DFT results

Task: estimate the DFT (r2SCAN) result for a (10-10)-oriented surface of rhombohedral SrTiO3 in R-3c, rhombohedral.
Answer: surface energy σ 1.22 J/m^2

Q: What does DFT (r2SCAN) give for the (010) surface of Zr3NbMoMnGe3 in Imm2?
A: The surface energy σ is 1.69 J/m^2.